{"compound": "LiCrAsBr", "space_group": "#156", "system": "neutral point defect v_Cr, 36-atom cell, from the pure elements", "method": "PBE", "defect formation energy [eV]": 0.86}
{"compound": "AlIn2GaP4", "space_group": "P-42m", "lab value": "Al0.25Ga0.25In0.5P (alloy, F-43m): band gap = 2.25 eV (disordered alloy, at direct-indirect crossover composition)", "method": "HSE06@PBE", "calculated band gap [eV]": 2.01}